Zn3CdTe4 in Cm, (010) facet, d_slab = 10.9 Å by r2SCAN+D4 (remark: doubtful: it includes the strain energy of another functional's geometry) → γ_surf 0.37 J m-2
CuY3O in Cmcm, neutral Va_O defect, 30 atoms per supercell, pure elements as reference by r2SCAN+rVV10 → ΔEf 6.69 eV
La6MoO12 in R-3, S substituting for O (next to 4 La), 1 in 24 by HSE06 hybrid DFT → mean distance between the dopant and its 4 nearest neighbours 2.839 Å, atomic volume change ΔΩ/Ω0 7.067 %
TiHf2Te6 in P-3m1, Se_Te defect (site 1 of 3), 1 in every 24 substituted by r2SCAN+D3(BJ) → unit cell dimension a 3.901 Å, length of lattice vector c 20.00 Å, mean distance between the dopant and its 3 nearest neighbours 2.661 Å, atomic volume change ΔΩ/Ω0 -0.551 %
Co2NiAg in I4/mmm, Li substituting for Ag, 1 in 9 by r2SCAN meta-GGA → unit cell dimension a 3.556 Å, length of lattice vector c 7.757 Å, mean distance between the dopant and its 12 nearest neighbours 2.533 Å, atomic volume change ΔΩ/Ω0 -1.384 %
IrIn5 in I4/mcm by PET-OMat-S (machine-learned potential) → lowest q = 0 optical phonon frequency ν_opt (minus sign if imaginary) 49.08 1/cm
Hf2Si in I4/mcm, Cr substituting for Hf, 1 in 16 by N12 → mean density of states in a window of roughly ±0.4 eV centred on EF 0.506 states/eV per atom
ZnMgSr2, slab model of the (110) surface, roughly 14 angstroms thick, using the ordered phase's crystallographic axes, outermost zinc atoms replaced by mercury by DFT (PBEsol) → workfunction 2.82 eV
YbAl3B4O12 in R32 by HSE06 hybrid DFT (remark: 4f levels left out) → computed largest energy gap near the Fermi level 7.652 eV, computed energy separation between the highest filled and lowest empty states 7.652 eV
Al3Co4Fe in P4/mmm, (110) facet, d_slab = 6.0 Å by DFT (PBEsol) → workfunction 4.93 eV
GaCuIrV in F-43m, (110) facet, d_slab = 6.3 Å by r2SCAN meta-GGA (remark: doubtful: the cells may be in different spin or electronic states, so their differences needn't come from the stated change) → workfunction 4.78 eV
MnV2Ti in Immm, (100) facet, d_slab = 5.8 Å by PBEsol+DMFT → largest long-lived d-shell local moment in the paramagnetic state 3.367 Bohr magnetons, instantaneous d-shell moment (maximum over sites) 3.556 Bohr magnetons
Sn2GeTe4 in P-1, Al_Sn defect, 1 in every 10 substituted by DFT (PBEsol) → mean density of states in a window of roughly ±0.4 eV centred on EF 0.369 states/eV per atom
Ti2InS in R3m by BEEF-vdW → mean density of states in a window of roughly ±0.2 eV centred on EF 0.804 states/eV per atom, average Fermi velocity 2.527 10⁵ m/s
CaScBi2 in R-3m by r2SCAN meta-GGA → unit cell dimension a 4.370 Å, length of lattice vector c 22.13 Å, volumetric mass density 6.846 g/cm3, nearest-neighbor distance averaged over all atoms 3.071 Å, minimum atomic pair distance r_min 3.012 Å
ThRb2Cl2I4 in C2/m, neutral Va_Cl defect, 36-atom supercell by HSE06 hybrid DFT → computed largest energy gap near the Fermi level 3.459 eV, computed energy separation between the highest filled and lowest empty states 0.649 eV, net spin magnetization integrated over the cell 1 Bohr magnetons, largest atomic spin magnetic moment 0.402 Bohr magnetons
Pt8Ta in I4/mmm, (110) facet, d_slab = 5.9 Å by DFT (PBEsol) → mean density of states in a window of roughly ±0.2 eV centred on EF 0.975 states/eV per atom
Ga5InP4As2 in Pm by r2SCAN meta-GGA → unit cell dimension a 6.868 Å, b-axis length 3.951 Å, length of lattice vector c 9.689 Å
Sn6Au2Pd in C2/m by HSE12s → computed electronic band gap 0.00 eV
Hf2ScBa3O9 in P-3m1 by SCAN+rVV10 → mean density of states in a window of roughly ±0.4 eV centred on EF 0.590 states/eV per atom
TaAsO5, slab model of the (100) surface, slab thickness of about 10 Å, surface indexed in the ordered cell by DFT (PBEsol) → E_vac − E_CBM 5.39 eV
CuBaAs in I41md, P_As defect, 1 in every 10 substituted by r2SCAN meta-GGA → unit cell dimension a 4.456 Å, length of lattice vector c 14.94 Å, mean distance between the dopant and its 3 nearest neighbours 2.412 Å, atomic volume change ΔΩ/Ω0 -0.657 %
C54 titanium disilicide by vdW-DF2 → mean density of states in a window of roughly ±0.4 eV centred on EF 0.379 states/eV per atom
ScLuLa2O6 in P3m1, (11-20) facet, d_slab = 3.7 Å by HSE06 hybrid DFT → γ_surf 0.62 J m-2
In3Rh2 in P-3m1, (0001) facet, d_slab = 21.9 Å by r2SCAN meta-GGA → mean density of states in a window of roughly ±0.2 eV centred on EF 0.514 states/eV per atom
Zn5CdMg2O8 in P3m1, neutral Va_Zn defect (site 2 of 5), 64-atom supercell by r2SCAN meta-GGA → net spin magnetization integrated over the cell 1.984 Bohr magnetons, largest atomic spin magnetic moment 0.437 Bohr magnetons
PdTe2 in Pnma, neutral Te vacancy (site 2 of 2), 24-atom cell, Te-rich by SG4 (remark: doubtful: it includes the strain energy of another functional's geometry) → ΔEf 1.61 eV
AlCo2Zr2 in Immm by EAM (force field) (remark: without LO-TO splitting) → highest optical phonon frequency at Γ 344 1/cm
spinel VMg2O4 by r2SCAN meta-GGA → mean density of states in a window of roughly ±0.4 eV centred on EF 0.366 states/eV per atom, electron spin polarization in an energy window around EF 100 %, largest atomic spin magnetic moment 1.023 Bohr magnetons
PtPd6Cu in P4/mmm by r2SCAN+SOC → mean density of states in a window of roughly ±0.4 eV centred on EF 1.359 states/eV per atom
Zr3Si5C8 in P3m1 by r2SCAN+D3(BJ) → computed largest energy gap near the Fermi level 1.018 eV, computed energy separation between the highest filled and lowest empty states 1.018 eV
RuCo2Ni2Al5 in Amm2, (010) surface, 4.0 Å film by DFT (PBEsol) → nearest-neighbor distance averaged over all atoms 2.438 Å, film thickness t from the outermost nuclear positions 2.909 Å, minimum atomic pair distance r_min 2.395 Å